Task: estimate the r2SCAN+rVV10 result for a (0 1 0)-oriented surface of PtAg2 [No. 63].
Answer: surface energy per unit area 1.66 J/m²

Task: estimate the r2SCAN, with faces that a learned potential relaxed and DFT didn't result for CsCl-type RuSi [Pm-3m].
Answer: nanoparticle formation energy ΔEf at a size of 5 nm, using slab models relaxed only with a machine-learned interatomic potential -0.433 eV atom⁻¹